Simulation summary

Calculations on Ti₂Ag₃ intermetallic (Cmcm, No. 63) with DFT (r2SCAN) yield a density of states within about 0.2 eV of the Fermi level of 0.516 states/eV per atom, a spin polarisation near the Fermi level of -3.05 %, a largest spin moment on one atom of 0.910 μB and an energy relative to the I4/mmm structure of -55.74 meV/atom.
Calculations on LaRuMnSi2 (I-4m2) with PET-OMat-S (machine-learned potential) yield a bulk modulus of 115 GPa.
With HLE17, we obtain for Pd₃Si₄ (palladium silicide) (R3̄m, No. 166) ((0001) in-plane biaxial strain of +2.4%, no out-of-plane cell relaxation) a density of states within about 0.2 eV of the Fermi level of 0.389 states/eV per atom.
With DFT (LDA), we obtain for Hg3Zn2Te5 (Cm) (remark: doubtful: it includes the strain energy of another functional's geometry) a formation energy of -0.2 eV per atom.
Calculations on Ti₅Mg₂ intermetallic (C2/m, No. 12) (uniaxial strain ε = +1.5% along [010]) with WC yield a density of states within about 0.2 eV of the Fermi level of 1.351 states/eV per atom.
With EAM (force field), we obtain for Co₃Pt₅ intermetallic (Pmm2, No. 25) a volume of 14 Å³ per atom.
Calculations on AgCu₂In₅ intermetallic (Cm, No. 8) (-2.4% biaxial strain parallel to (001)) with HSE12 yield a mean in-plane stress, positive in tension of -1.985 GPa.
Calculations on Pb₂SSn₄Te₅ (P3m1, No. 156) (under uniaxial strain of +3% in the [112̄0] direction, other dimensions fixed) with mBEEF yield an energy relative to the unstrained cell of 3.591 meV/atom and a uniaxial stress, positive in tension of 1.706 GPa.
With SCAN, we obtain for L21 Co₂MnSi (-1.6% biaxial strain parallel to (001)) a density of states within about 0.2 eV of the Fermi level of 0.275 states/eV per atom, a mean Fermi velocity of 5.672 10⁵ m/s, a spin polarisation near the Fermi level of 99.80 % and a largest spin moment on one atom of 3.097 μB. In the lab, unstrained Co2MnSi (L21, Fm-3m) shows an ordered moment of 3.6 μB (for Mn).
With DFT-PBEsol, we obtain for Ag₆Al₆MoTi₂W (Fmmm, No. 69) (uniaxial strain ε = +1.2% along [010]) a lattice constant a of 7.996 Å, a lattice constant b of 8.310 Å, a lattice constant c of 15.38 Å, a density of 7.702 g/cm³, a mean distance to the nearest neighbour of 2.739 Å and a shortest distance from Al to its first shell of neighbours of 2.691 Å.
Calculations on VCu₃ intermetallic (Pm3̄m, No. 221) with DFT (r2SCAN) yield a formation energy of 0.2 eV per atom.
With DFT-PBEsol, we obtain for BeAs₂ (beryllium arsenide) (C2/c, No. 15) (at 8 GPa) a volume of 17 Å³ per atom.